DFT results

| Compound | System | Functional | Remark | Result |
|---|---|---|---|---|
| *RhHF5 → *RhF5 + *H over Rh(111) | - | RPBE//rev-vdW-DF2 | - | transition-state energy relative to the adsorbed reactant 0.07 eV |
| decomposition of surface-bound Ni(PF3)3 to surface-bound Ni(PF3)2 and PF3 on silicon-terminated NiSi2(111) | - | rev-vdW-DF2 | this method missed its lab check; the saddle has no imaginary mode on a rigid slab | transition-state energy relative to the adsorbed reactant 0.12 eV |
| reaction AlH2(MeCp)* → AlH2* + (MeCp)* on Al/Sc-terminated Al3Sc(111) | - | optB88-vdW//rev-vdW-DF2 | the same calculation in rev-vdW-DF2 missed its lab check; DFT didn't follow the whole path | transition-state energy relative to the adsorbed reactant 0.23 eV; E_TS relative to the gas-phase reactant -1.58 eV |
| elementary step HCl_ad → Cl_ad + H_ad on the Ir(111) surface in the presence of 5.8 coadsorbed CO per nm² | surface cell area 1.03 nm² | RPBE//rev-vdW-DF2 | the reactant is unbound in this method, so this means little | transition-state energy relative to the adsorbed reactant 0.24 eV |
| the reaction RuO(dmbd)* → RuO* + dmbd* on Ru(10-15) | dmbd: 2,3-dimethylbutadiene | RPBE//rev-vdW-DF2 | - | transition-state energy relative to the adsorbed reactant 0.28 eV |
| dissociation of adsorbed CH3C(CH2)(CH3)N into CH3C(CH2)CH3* and N* on Al-terminated Al3Ta(110) | - | rev-vdW-DF2 | this method missed its lab check | transition-state energy relative to the adsorbed reactant 0.74 eV |
| the reaction CH3O* → HCHO* + H* on Si-terminated Mo3Si(110) | - | optB88-vdW//rev-vdW-DF2 | the same calculation in rev-vdW-DF2 missed its lab check | transition-state energy relative to the adsorbed reactant 1.25 eV |
| surface reaction Mo(N(CH3)2)2(ads) → Mo(N(CH3)2)(ads) + N(CH3)2(ads) on Mo(111) | - | optB88-vdW//rev-vdW-DF2 | the same calculation in rev-vdW-DF2 missed its lab check | transition-state energy relative to the adsorbed reactant 0.46 eV |